DFT results

At the r²SCAN level, CsV2F6 (space group No. 74) shows a net spin moment of 0.56 Bohr magnetons per atom.
At the GGA-PBEsol level, Th3Co (space group No. 63) shows a net spin moment of 0.00 Bohr magnetons per atom.
According to r²SCAN, Ca3Tc4Ru2Si6 (space group I4/mmm) has a heat of formation of -0.58 eV/atom.
According to r²SCAN, TaB3 (space group No. 12) has a D_calc of 10.35 g/cm^3, an energy above the convex hull of competing phases of 130 meV/atom, a cohesive energy Ec of 7.11 eV/atom and a total density of states (TDOS) at EF of 0.19 per eV per atom.
According to r²SCAN, NaYPt2As2 (space group No. 194) (spin-paired calculation) has a heat of formation of -0.95 eV/atom.
According to GGA-PBE, RhPt4Ga2Si (space group Pbam) has a D_calc of 14.63 g/cm^3, a cohesive energy Ec of 5.30 eV/atom and a total density of states (TDOS) at EF of 0.34 per eV per atom.
At the HSE level, MgAu2O4 (space group No. 88) shows a computed smallest valence-to-conduction band separation at the same k-point of 2.96 eV.
At the HSE level, LiCa2AuO4 (space group P4/mmm) shows a computed energy band gap of 3.23 eV.